First-principles data

amorphous SiO2 surface carrying 4.1 × 10¹⁴ OH/cm², band of the O-H stretch of hydrogen-bonded OH bonded to Si (one mode per cell) at the reacting site after the step O-H* + O-SiCl3* → (O)2SiCl2* + HCl (earlier: SiCl4 binds at O-H and loses Cl as HCl), 1.5 nm² surface cell by r2SCAN+rVV10 (remark: such values missed their lab check in r2SCAN+rVV10; one small patch, and a learned potential made the glass; the product may have lower forms; rough for a hydrogen-bonded group) → anharmonic wavenumber estimated from a Morse potential 3482 cm⁻¹
Sc/Si-terminated ScSi(010) surface with a layer of adsorbed CH3C (lattice parameters c < a < b), supercell area of 1.16 nm² by rev-vdW-DF2 → Φ at 6.0 adsorbates per nm² 3.14 eV, Δq_Bader per adsorbate (mean, negative for electron gain) at 6.0 nm⁻² -1.64 e, Φ at 6.9 adsorbates per nm² 3.18 eV, Δq_Bader per adsorbate (mean, negative for electron gain) at 6.9 nm⁻² -1.62 e, Φ at 7.7 adsorbates per nm² 3.17 eV, Δq_Bader per adsorbate (mean, negative for electron gain) at 7.7 nm⁻² -1.63 e